First-principles data

At the a hydrogen-like model (on r²SCAN+rVV10's band mass) level, interstitial H (H_i) in titanium(IV) sulfide (R-3m) (remark: a hydrogen-like estimate) shows a depth of the deepest CTL from the closest band edge of 0.00 eV and a donor ionization energy ΔED from the conduction band edge of 0.00 eV. At the r²SCAN+rVV10 level, BiPd2Te2 (P6_3/mmc) shows a sliding energy barrier of 14.01 meV/Å² and a sliding energy barrier (higher value if there are two interlayer gaps) of 14.01 meV/Å². At the DFT (r2SCAN) level, the (113) facet of TiGeSb (P4/nmm) shows a surface energy σ of 1.12 J/m^2. According to DFT (r2SCAN), the (11-20) facet of Ni2ZrGe (P6_3/mmc) has a surface energy σ of 2.06 J/m^2.